| Compound | Case | Theory | Remark | ⁶⁷Zn quadrupole coupling constant (C_Q) [MHz] | EFG asymmetry parameter η |
|---|---|---|---|---|---|
| amorphous InGaZnO4 (cooled at 270 K/ps) | Zn atom (bonded to 4 O; 3.68 Å from the defect) at an O vacancy (charge 0; the missing O was bonded to 1 In, 1 Ga and 1 Zn; nearest metals Ga at 1.6 Å, In at 2.4 Å, Zn at 2.5 Å, Zn at 2.8 Å and In at 3.0 Å) | DFT (r2SCAN) | such values missed their lab check; a learned potential made the glass; it may ionize in a larger cell | 18.8 | 0.79 |